DFT results

Cr2SbTe6 (P-31m); DFT-LDA; density of states within about 0.2 eV of the Fermi level: 0.521 states/eV per atom; spin polarisation near the Fermi level: -7.28 %; largest spin moment on one atom: 2.290 μB
Ta₆Mo (I4/mmm); SCAN+rVV10; density of states within about 0.2 eV of the Fermi level: 1.179 states/eV per atom
Nb₄PbC₂ (R3̄m), with the lattice vectors of Nb₄GaC₂; DFT (PBEsol); density of states within about 0.2 eV of the Fermi level: 0.594 states/eV per atom
BaCrF6 (Fm-3m), on the lattice of SrCrF6; SCAN; density of states within about 0.2 eV of the Fermi level: 0.969 states/eV per atom; spin polarisation near the Fermi level: 100 %; largest spin moment on one atom: 1.948 μB
Ba₂NiCuAs₂ (P6̄m2); DFT (PBEsol); density of states within about 0.2 eV of the Fermi level: 0.529 states/eV per atom
YGaSnSi (P4/mmm), +3% (110) biaxial strain, out-of-plane dimension fixed; r2SCAN+D3(BJ)-ATM; density of states within about 0.2 eV of the Fermi level: 0.387 states/eV per atom; energy relative to the unstrained cell: 18.32 meV/atom; mean in-plane stress, positive in tension: 4.339 GPa
L12 FePt₃, +1.6% (001) biaxial strain, out-of-plane dimension fixed; DFT-LDA (remark: not the ground state); density of states within about 0.2 eV of the Fermi level: 1.295 states/eV per atom; mean Fermi velocity: 2.899 10⁵ m/s; spin polarisation near the Fermi level: -41.65 %; largest spin moment on one atom: 3.053 μB; orbital moment of the most magnetic element: 0.115 μB; energy relative to the unstrained cell: 12.05 meV/atom [experiment: unstrained FePt3 (Cu3Au type, Pm-3m): ordered moment = 3.3 μB (for Fe, 0 K, saturation moment)]
SrAuAs (P6̄m2), (0001)-plane biaxial strain: -2.4%; DFT (PBEsol); density of states within about 0.2 eV of the Fermi level: 0.305 states/eV per atom; mean Fermi velocity: 4.227 10⁵ m/s; energy relative to the unstrained cell: 18.44 meV/atom; mean in-plane stress, positive in tension: -5.231 GPa
Ag₂Au₆GeSb (C2); AM05; density of states within about 0.2 eV of the Fermi level: 0.254 states/eV per atom
HfZr₃Ni₂Ge₂Si₂ (Cm), -4.5% (010) biaxial strain, out-of-plane dimension fixed; BEEF-vdW; density of states within about 0.2 eV of the Fermi level: 0.507 states/eV per atom
Ag₂S₃ (R3̄m); r2SCAN+D3(BJ)-ATM+SOC; density of states within about 0.2 eV of the Fermi level: 0.460 states/eV per atom
tetragonal MoGe₂, -0.8% [110] uniaxial strain; r2SCAN meta-GGA; density of states within about 0.2 eV of the Fermi level: 0.163 states/eV per atom; mean Fermi velocity: 4.238 10⁵ m/s; energy relative to the unstrained cell: 1.249 meV/atom; uniaxial stress, positive in tension: -3.037 GPa
Fr₂AgCl₆ (Fm3̄m); DFT (PBEsol); density of states within about 0.2 eV of the Fermi level: 0.530 states/eV per atom
LaC₂ (Fm3̄m); DFT (PBEsol); density of states within about 0.2 eV of the Fermi level: 0.885 states/eV per atom; mean Fermi velocity: 5.129 10⁵ m/s
rutile IrO₂, [100], [001] shear strain component = +2.25%; r2SCAN+SOC; density of states within about 0.2 eV of the Fermi level: 0.456 states/eV per atom; energy relative to the unstrained cell: 1.942 meV/atom; shear stress: 2.595 GPa
CoNi₄Al₅ (P3m1), pressurized to 8 GPa; MS1; density of states within about 0.2 eV of the Fermi level: 0.525 states/eV per atom; spin polarisation near the Fermi level: -18.53 %; largest spin moment on one atom: 1.460 μB
cubic LaTiO₃, pressurized to 8 GPa; DFT-LDA; density of states within about 0.2 eV of the Fermi level: 0.393 states/eV per atom
WFe3Ni4 (I4/mmm); OFR2; density of states within about 0.2 eV of the Fermi level: 0.684 states/eV per atom; spin polarisation near the Fermi level: -4.35 %; largest spin moment on one atom: 2.693 μB
FeV₂S₆ (C2/m), +1% [010] uniaxial strain; optPBE-vdW; density of states within about 0.2 eV of the Fermi level: 0.404 states/eV per atom
Ta₂Si (I4/mcm), -0.8% [100] uniaxial strain; r2SCAN+SOC; density of states within about 0.2 eV of the Fermi level: 0.402 states/eV per atom
Nb₃VMoC₅ (Cm); DFT (PBEsol); density of states within about 0.2 eV of the Fermi level: 0.463 states/eV per atom
Ir7Fe2 (P-31m); DFT (PBEsol) (remark: not the ground state); density of states within about 0.2 eV of the Fermi level: 1.050 states/eV per atom; spin polarisation near the Fermi level: 5.90 %; largest spin moment on one atom: 2.173 μB
Ga₃BP₂Sb₂ (Cm); r2SCAN meta-GGA; density of states within about 0.2 eV of the Fermi level: 0.025 states/eV per atom
Mn₅Fe (Cm), (100)-plane biaxial strain: -1.6%; HSEsol; density of states within about 0.2 eV of the Fermi level: 0.804 states/eV per atom